crystal & symmetry & case & theory & result \\
\hline
Al₂Ga₂AsSb₃ & P3m1, #156 & - & PBEsol & lowest optical phonon at the zone centre (negative if imaginary) 38.10 cm⁻¹ \\
GaPdO₂ & R3̄m, #166 & - & SevenNet-0 (machine-learned potential) & lowest optical phonon at the zone centre (negative if imaginary) 94.60 cm⁻¹ \\
TaHf & Fd3̄m, #227 & at the lattice parameters of HfW & PET-OMAD-S (machine-learned potential) & lowest optical phonon at the zone centre (negative if imaginary) 98.85 cm⁻¹ \\
AlB₂N₃ & Cmc2₁, #36 & 8 GPa & PBEsol & lowest optical phonon at the zone centre (negative if imaginary) 202.5 cm⁻¹; mean lattice thermal conductivity at 300 K 131.6 W/(m K); mean lattice thermal conductivity at 300 K with a single isotope of each element 137.9 W/(m K) \\
Ga₃TeSe₂ & Cm, #8 & ε_biax = -0.5% in the (001) plane & PET-OMAD-S+D3(BJ) (machine-learned potential) & lowest optical phonon at the zone centre (negative if imaginary) 43.52 cm⁻¹ \\
Ta₂Mo₂C₃ & C2/m, #12 & - & PBEsol & lowest optical phonon at the zone centre (negative if imaginary) 134.1 cm⁻¹ \\
LiRuF6 & P312 & +3% biaxial strain in the (11-20) plane, other dimensions held & PBEsol & lowest optical phonon at the zone centre (negative if imaginary) 101.8 cm⁻¹ \\
AlCa₃ & Pm3̄m, #221 & - & vdW-DF3-opt1 & lowest optical phonon at the zone centre (negative if imaginary) 117.4 cm⁻¹ \\
Ba2In3Ge & R-3m & - & HSE06 & lowest optical phonon at the zone centre (negative if imaginary) 32.80 cm⁻¹ \\
Al₂PtMo & P4/mmm, #123 & under biaxial strain of -3% in the (001) plane, other dimensions fixed & HSE06 & lowest optical phonon at the zone centre (negative if imaginary) 111.8 cm⁻¹ \\
SiGeO₄ & Cc, #9 & - & PBEsol & lowest optical phonon at the zone centre (negative if imaginary) 31.21 cm⁻¹; mean electronic relative permittivity 2.491; long-wavelength refractive index (mean over directions) 1.578 \\
Sn₃Mg₄GeP₈ & P1, #1 & - & PBEsol & lowest optical phonon at the zone centre (negative if imaginary) 58.92 cm⁻¹; mean electronic relative permittivity 9.347; long-wavelength refractive index (mean over directions) 3.057 \\